- tetragonal La$_2$PdPt$_3$Sb$_4$ (#115): r²SCAN ε$_2$ at 0.5 eV excluding the intraband (Drude) term 60, ε$_2$ at 0.75 eV excluding the intraband (Drude) term 47, ε$_2$ at 1 eV excluding the intraband (Drude) term 26, ε$_2$ at 1.25 eV excluding the intraband (Drude) term 17, ε$_2$ at 1.5 eV excluding the intraband (Drude) term 15, ε$_2$ at 2 eV excluding the intraband (Drude) term 18
- tetragonal MgTi$_2$Pt$_2$ (#127): r²SCAN ε$_2$ at 0.5 eV excluding the intraband (Drude) term 76, ε$_2$ at 0.75 eV excluding the intraband (Drude) term 52, ε$_2$ at 1 eV excluding the intraband (Drude) term 34, ε$_2$ at 1.25 eV excluding the intraband (Drude) term 31, ε$_2$ at 1.5 eV excluding the intraband (Drude) term 29, ε$_2$ at 2 eV excluding the intraband (Drude) term 22